crystal, symmetry, method, result
K2ThMo3O12, C2/c, DFT (r2SCAN), "electrons per atom (filled shells, Mo 4d) 3.4; band centre from the valence band top (filled shells, Mo 4d) -3.49 eV; electrons per atom (filled shells, O 2p) 4.7; band centre from the valence band top (filled shells, O 2p) -1.83 eV"
ZrRuAu2, "P4/mmm, no. 123", DFT (r2SCAN), "electrons per atom (filled shells, Zr 4d) 3.0; band centre from the Fermi level (filled shells, Zr 4d) -3.48 eV; electrons per atom (filled shells, Ru 4d) 7.6; band centre from the Fermi level (filled shells, Ru 4d) -2.25 eV; electrons per atom (filled shells, Au 5d) 9.6; band centre from the Fermi level (filled shells, Au 5d) -5.61 eV"
Li2Mg2PdCuSn2, "P-4m2, no. 115", DFT (r2SCAN), "electrons per atom (filled shells, Pd 4d) 9.5; band centre from the Fermi level (filled shells, Pd 4d) -3.58 eV; electrons per atom (filled shells, Cu 3d) 9.8; band centre from the Fermi level (filled shells, Cu 3d) -3.50 eV; electrons per atom (filled shells, Sn 5s) 1.5; band centre from the Fermi level (filled shells, Sn 5s) -8.00 eV"
CaRhIrGa2, "P4/nmm, no. 129", DFT (r2SCAN), "electrons per atom (filled shells, Ga 4p) 2.2; band centre from the Fermi level (filled shells, Ga 4p) -3.25 eV"
EuAu2(SO4)4, "C2/m, no. 12", DFT (r2SCAN), "electrons per atom (filled shells, S 3p) 1.2; band centre from the Fermi level (filled shells, S 3p) -8.06 eV; electrons per atom (filled shells, O 2p) 4.8; band centre from the Fermi level (filled shells, O 2p) -4.91 eV"
NH4InCl4, "I41/a, no. 88", r2SCAN+rVV10, "electrons per atom (filled shells, N 2p) 4.2; band centre from the valence band top (filled shells, N 2p) -6.90 eV; electrons per atom (filled shells, H 1s) 0.4; band centre from the valence band top (filled shells, H 1s) -6.90 eV; electrons per atom (filled shells, In 5s) 0.8; band centre from the valence band top (filled shells, In 5s) -5.87 eV"
CrSi4P4, "P1, no. 1", DFT (r2SCAN), "electrons per atom (filled shells, Cr 3d) 5.2; band centre from the Fermi level (filled shells, Cr 3d) -2.52 eV; electrons per atom (filled shells, Si 3p) 2.5; electrons per atom (filled shells, P 3p) 3.6; band centre from the Fermi level (filled shells, P 3p) -4.94 eV"
CsKMoSe4, "P21/m, no. 11", r2SCAN+rVV10, "electrons per atom (filled shells, Cs 5p) 6.0; band centre from the valence band top (filled shells, Cs 5p) -7.83 eV; electrons per atom (filled shells, K 3p) 6.0; band centre from the valence band top (filled shells, K 3p) -13.28 eV; electrons per atom (filled shells, Mo 4d) 5.0; electrons per atom (filled shells, Se 4p) 4.6"
V5W(PO4)6, "P1, no. 1", r2SCAN+U, "electrons per atom (filled shells, V 3d) 3.2; band centre from the valence band top (filled shells, V 3d) -2.06 eV; electrons per atom (filled shells, W 5d) 3.3; band centre from the valence band top (filled shells, W 5d) -6.44 eV; electrons per atom (filled shells, P 3p) 1.0; band centre from the valence band top (filled shells, P 3p) -7.51 eV"
MgHfPt6, "P4/mmm, no. 123", DFT (r2SCAN), "electrons per atom (filled shells, Hf 5d) 3.0; band centre from the Fermi level (filled shells, Hf 5d) -3.72 eV; electrons per atom (filled shells, Pt 5d) 9.0; band centre from the Fermi level (filled shells, Pt 5d) -3.42 eV"
Rb2SrP2O6, C2/m, DFT (r2SCAN), "electrons per atom (filled shells, Rb 4p) 6.0; band centre from the valence band top (filled shells, Rb 4p) -9.38 eV; electrons per atom (filled shells, P 3p) 1.5; band centre from the valence band top (filled shells, P 3p) -5.09 eV; electrons per atom (filled shells, O 2p) 5.1; band centre from the valence band top (filled shells, O 2p) -2.72 eV"
Ca3Pd7Au2, R-3m, DFT (r2SCAN), "electrons per atom (filled shells, Pd 4d) 9.5; band centre from the Fermi level (filled shells, Pd 4d) -2.56 eV; electrons per atom (filled shells, Au 5d) 9.8; band centre from the Fermi level (filled shells, Au 5d) -4.36 eV"
Ce9YO20, "P-1, no. 2", DFT (r2SCAN), "electrons per atom (filled shells, O 2p) 4.6; band centre from the Fermi level (filled shells, O 2p) -1.50 eV"
C3H4N2OS, "P21/c, no. 14", r2SCAN+rVV10, "electrons per atom (filled shells, C 2p) 2.3; band centre from the valence band top (filled shells, C 2p) -5.54 eV; electrons per atom (filled shells, H 1s) 0.5; band centre from the valence band top (filled shells, H 1s) -6.33 eV; electrons per atom (filled shells, O 2p) 4.6; band centre from the valence band top (filled shells, O 2p) -3.09 eV"
La5Si3N, I4/mcm, DFT (r2SCAN), "electrons per atom (filled shells, La 5d) 1.9; band centre from the Fermi level (filled shells, La 5d) -2.11 eV; electrons per atom (filled shells, La 4f) 0.2; band centre from the Fermi level (filled shells, La 4f) -1.85 eV; electrons per atom (filled shells, Si 3p) 3.0; band centre from the Fermi level (filled shells, Si 3p) -1.84 eV"
Ba3Rh4Sn16, "I4/mmm, no. 139", DFT (r2SCAN), "electrons per atom (filled shells, Sn 5p) 2.6; band centre from the Fermi level (filled shells, Sn 5p) -3.08 eV"
Fe3Co2Ga3, "R3m, no. 160", DFT (r2SCAN), "electrons per atom (filled shells, Fe 3d) 6.7; band centre from the Fermi level (filled shells, Fe 3d) -2.80 eV; electrons per atom (filled shells, Co 3d) 7.9; band centre from the Fermi level (filled shells, Co 3d) -2.12 eV; electrons per atom (filled shells, Ga 4s) 1.2; band centre from the Fermi level (filled shells, Ga 4s) -7.72 eV"
Sr5Al2Bi, "I4/mcm, no. 140", DFT (r2SCAN), "electrons per atom (filled shells, Al 3p) 3.2; band centre from the Fermi level (filled shells, Al 3p) -1.09 eV; electrons per atom (filled shells, Bi 6s) 1.9; band centre from the Fermi level (filled shells, Bi 6s) -10.62 eV; electrons per atom (filled shells, Bi 6p) 4.9; band centre from the Fermi level (filled shells, Bi 6p) -2.14 eV"
Rb4(O2)Br3, "C2/c, no. 15", r2SCAN+rVV10, "electrons per atom (filled shells, Rb 4p) 6.0; band centre from the valence band top (filled shells, Rb 4p) -10.56 eV; electrons per atom (filled shells, O 2p) 4.3; band centre from the valence band top (filled shells, O 2p) -4.18 eV; electrons per atom (filled shells, Br 4p) 5.8; band centre from the valence band top (filled shells, Br 4p) -2.11 eV"
SnCl2·2H2O, "P21/c, no. 14", r2SCAN+rVV10, "electrons per atom (filled shells, H 1s) 0.4; band centre from the valence band top (filled shells, H 1s) -7.78 eV; electrons per atom (filled shells, Cl 3p) 5.5; band centre from the valence band top (filled shells, Cl 3p) -1.91 eV"
AgIn(SeO4)2, "R-3, no. 148", DFT (r2SCAN), "electrons per atom (filled shells, Ag 4d) 10; band centre from the valence band top (filled shells, Ag 4d) -0.67 eV; electrons per atom (filled shells, In 5s) 0.5; band centre from the valence band top (filled shells, In 5s) -6.39 eV; electrons per atom (filled shells, In 5p) 0.7; band centre from the valence band top (filled shells, In 5p) -5.05 eV"
Au3O4, P21/c, DFT (r2SCAN), "electrons per atom (filled shells, Au 5d) 8.9; band centre from the Fermi level (filled shells, Au 5d) -4.77 eV; electrons per atom (filled shells, O 2p) 4.9; band centre from the Fermi level (filled shells, O 2p) -5.10 eV"
Cu6GaSn, P-6m2, DFT (r2SCAN), "electrons per atom (filled shells, Cu 3d) 9.8; band centre from the Fermi level (filled shells, Cu 3d) -3.34 eV; electrons per atom (filled shells, Ga 4s) 1.4; band centre from the Fermi level (filled shells, Ga 4s) -6.86 eV; electrons per atom (filled shells, Ga 4p) 2.8; band centre from the Fermi level (filled shells, Ga 4p) -3.75 eV"
ScCo2GaC, "Cmcm, no. 63", DFT (r2SCAN), "electrons per atom (filled shells, Sc 3d) 1.8; band centre from the Fermi level (filled shells, Sc 3d) -2.61 eV; electrons per atom (filled shells, Co 3d) 7.8; band centre from the Fermi level (filled shells, Co 3d) -2.09 eV; electrons per atom (filled shells, Ga 4s) 1.3; band centre from the Fermi level (filled shells, Ga 4s) -7.24 eV"
Ca3Pd2Sn7, Cmmm, DFT (r2SCAN), "electrons per atom (filled shells, Pd 4d) 9.4; band centre from the Fermi level (filled shells, Pd 4d) -3.63 eV; electrons per atom (filled shells, Sn 5s) 1.6; band centre from the Fermi level (filled shells, Sn 5s) -7.28 eV; electrons per atom (filled shells, Sn 5p) 2.9; band centre from the Fermi level (filled shells, Sn 5p) -2.84 eV"
CeCoOs, Imma, DFT (r2SCAN), "electrons per atom (filled shells, Ce 5d) 2.6; band centre from the Fermi level (filled shells, Ce 5d) -2.80 eV; electrons per atom (filled shells, Ce 4f) 1.1; band centre from the Fermi level (filled shells, Ce 4f) -1.02 eV; electrons per atom (filled shells, Co 3d) 7.7; band centre from the Fermi level (filled shells, Co 3d) -2.25 eV"
RbIn3Br6, P21/c, r2SCAN+rVV10, "electrons per atom (filled shells, Rb 4p) 6.0; band centre from the valence band top (filled shells, Rb 4p) -10.33 eV; electrons per atom (filled shells, In 5s) 1.6; band centre from the valence band top (filled shells, In 5s) -2.95 eV; electrons per atom (filled shells, In 5p) 1.1; electrons per atom (filled shells, Br 4p) 5.4"
CaPdZnGa2, "I-4m2, no. 119", DFT (r2SCAN), "electrons per atom (filled shells, Pd 4d) 9.4; band centre from the Fermi level (filled shells, Pd 4d) -3.29 eV; electrons per atom (filled shells, Zn 3d) 9.9; band centre from the Fermi level (filled shells, Zn 3d) -7.52 eV; electrons per atom (filled shells, Ga 4s) 1.4; band centre from the Fermi level (filled shells, Ga 4s) -6.62 eV"
cubic perovskite strontium hafnate, -, DFT (r2SCAN), "electrons per atom (filled shells, Hf 5d) 1.8; band centre from the valence band top (filled shells, Hf 5d) -3.01 eV; electrons per atom (filled shells, O 2p) 5.1; band centre from the valence band top (filled shells, O 2p) -1.90 eV"
CsCl-type thulium antimonide, -, r2SCAN+rVV10, "electrons per atom (filled shells, Tm 5d) 2.0; electrons per atom (filled shells, Sb 5s) 1.6; band centre from the Fermi level (filled shells, Sb 5s) -9.49 eV; electrons per atom (filled shells, Sb 5p) 3.7; band centre from the Fermi level (filled shells, Sb 5p) -2.78 eV"
NaAlSeS, "I212121, no. 24", DFT (r2SCAN), "electrons per atom (filled shells, Al 3p) 1.6; electrons per atom (filled shells, Se 4p) 4.9; band centre from the valence band top (filled shells, Se 4p) -1.29 eV; electrons per atom (filled shells, S 3p) 4.9; band centre from the valence band top (filled shells, S 3p) -1.67 eV"
Ti2Zn2In, "Cmmm, no. 65", DFT (r2SCAN), "electrons per atom (filled shells, Ti 3d) 3.1; band centre from the Fermi level (filled shells, Ti 3d) -1.31 eV; electrons per atom (filled shells, Zn 3d) 9.9; band centre from the Fermi level (filled shells, Zn 3d) -7.41 eV; electrons per atom (filled shells, In 5s) 1.2; band centre from the Fermi level (filled shells, In 5s) -6.38 eV"